DFT results

* Au8 Ge4 Mg9 Pt1 Sn5 in I4̄m2: r2SCAN mean atomic volume 21.0 Å³ per atom
* Al1 F19 H20 Mg3 O21 Zn16 in P1: r2SCAN E_form -1.96 eV/atom
* B2 Ir2 Lu1 in I4/mmm: PBEsol crystallographic density Dx 15.15 g cm⁻³, Fermi-level density of states 0.34 per eV per atom
* Ca2 Cu2 Ga1 in Immm, (110) face: PBEsol E_surf 0.84 J m-2